Simulation summary

Formula; Space group; Case; Method; Remark; Result
Ga2O2ClBr; Pmm2; -; GW (G0W0@HSE06); -; calculated band gap 5.51 eV
Zr2Fe2GeSb; I-42d; (001)-layered antiferromagnetic order; LAK; -; calculated band gap 0.00 eV
H6VO3F3; R3m; -; r²SCAN; doubtful: it includes the strain energy of another functional's geometry; energy of formation -1.76 eV per atom
CoNiFe6; Cmmm; -; r²SCAN; -; volume 11.5 Å³ per atom